Formula	Symmetry	Case	Functional	Remark	Result
Sc4SbS3	P63/mmc	-	DFT-PBEsol	-	D(E) averaged from about 0.4 eV below to about 0.4 eV above E_F 0.492 states/eV per atom
Zr2Nb2C3 (zirconium niobium carbide)	No. 166	-	MACE-MPA-0 (machine-learned potential)	-	lowest zone-centre optic mode frequency (negative when imaginary) 87.74 cm⁻¹
Fe-Ir-Co compound Fe2IrCo5	No. 139	neutral vacancy on the Fe sublattice, supercell of 32 atoms	DFT-PBEsol	-	D(E) averaged from about 0.4 eV below to about 0.4 eV above E_F 1.063 states/eV per atom; spin polarisation in the vicinity of the Fermi level -48.78 %; total spin moment m_s of the cell 57.48 μ_B; maximum atom-resolved spin moment 2.760 μ_B
D03 triiron silicide	-	Ir incorporated on the Si sublattice, sublattice concentration 1/8	DFT-PBEsol	-	energy of substitution 2.1 eV
VPtSe4 (vanadium platinum selenide)	-	Nb incorporated on the vanadium sublattice in a sheet, sublattice concentration 1/6	DFT-r2SCAN	-	lattice parameter along the a axis 3.610 Å; lattice parameter b 5.992 Å; thickness d from the bottommost to the topmost atom 3.377 Å; ⟨d⟩ from the doped site to its 6 NNs 2.604 Å; relative change in area per atom 1.291 %
Ga3NPSb	No. 8	(010) surface, film 7.5 angstroms in thickness	MACE-MPA-0 (machine-learned potential)	-	specific surface energy 0.4 J/m^2
scheelite-type potassium perruthenate	-	(100) surface, film 8.5 angstroms in thickness	DFT-HSE06	-	magnetic moment 0.2 Bohr magnetons per atom
Ta3Al2	P4/mbm	(100) surface, 10.4 Å film	r2SCAN+SOC	doubtful: it includes the strain energy of another functional's geometry	specific surface energy 2.9 J/m^2
FeCo2B (iron cobalt boride)	No. 62	-	DFT-HSE06	-	magnetic moment 1.5 Bohr magnetons per atom
Fe-Co-Pt compound FeCoPt2	No. 8	(010) surface, film 4.0 angstroms in thickness	DFT-PBEsol	-	specific surface energy 2.4 J/m^2
Co2AlSi2 (cobalt aluminum silicide)	No. 164	Pd incorporated on the Co sublattice, sublattice concentration 1/12	DFT-r2SCAN	-	D(E) averaged from about 0.4 eV below to about 0.4 eV above E_F 0.272 states/eV per atom
β-lithium aluminum hydride	-	(001) surface, film 10.4 angstroms in thickness	HSEsol	-	calculated E_gap 5.2 eV
Ag-Cu compound Ag9Cu	No. 83	-	MACE-MPA-0 (machine-learned potential)	without LO-TO splitting	highest-frequency Γ mode without LO–TO splitting 151 cm⁻¹
Fe3NiGa12	Amm2	-	DFT-HSE06	doubtful: it includes the strain energy of another functional's geometry	E_f 0.0 eV atom⁻¹
Pd-Ag compound Pd4Ag	No. 166	neutral vacancy on the Ag sublattice, 35-site supercell, μ_Pd at the Pd-rich limit	DFT-r2SCAN	-	E_f 1.1 eV
Ca-Pd-Ag compound Ca3PdAg2	No. 123	neutral vacancy on the Ag sublattice, 24-atom host supercell, chemical potentials taken from the elemental phases	BEEF-vdW	-	E_f 0.9 eV
Hf2Zr2SnS10 (hafnium zirconium tin sulfide)	No. 12	nanosheet, thickness of 2 layers	r2SCAN+D3(BJ)	-	average electron effective mass 0.46 m_e
Pb3Sn3Te5Se	No. 12	-	MACE-MPA-0 (machine-learned potential)	-	modulus of rigidity (Hill average) 20.13 GPa; isotropic Young's modulus in the Voigt–Reuss–Hill (VRH) scheme 51.37 GPa; highest phonon frequency at q = 0 for the cell used in the calculation 140.8 cm⁻¹; enthalpy of mixing ΔH_mix from the P-3m1 end members PbSnTe2 and PbSnSe2 6.105 meV per atom; Poisson's ratio (Voigt–Reuss–Hill average) 0.276; polycrystalline longitudinal elastic wave velocity v_l 3.036 km/s
Cu2Sn3Pb	Pn-3m	-	r2SCAN+SOC	-	volume per atom 23 Å^3/atom
Zr3InN2	P63/mmc	P substituting for N, 1 in 12	DFT-r2SCAN	-	energy of substitution 2.1 eV
BaTiS4 (barium titanium sulfide)	No. 15	-	DFT-PBEsol	-	lowest zone-centre optic mode frequency (negative when imaginary) 51.27 cm⁻¹
Pb3O4	Pbam	Te substituting for Pb (site 1 of 2), 8.33% Te	DFT-HSE06	-	lattice parameter along the a axis 7.246 Å; lattice parameter b 10.08 Å; c-axis lattice parameter 3.469 Å; ⟨d⟩ from the doped site to its 6 NNs 2.290 Å; change in cell volume per atom 3.662 %
Au-Al compound Au3Al2	No. 166	neutral vacancy on the Au sublattice (12-fold site), 35-site supercell, μ_Au at the Au-rich limit	MACE-MPA-0 (machine-learned potential)	-	E_f 0.8 eV
Al5N3O3	No. 25	P incorporated on the O sublattice (2-fold site), sublattice concentration 1/12	DFT (LDA)	-	total spin moment m_s of the cell 1 μ_B; maximum atom-resolved spin moment 0.802 μ_B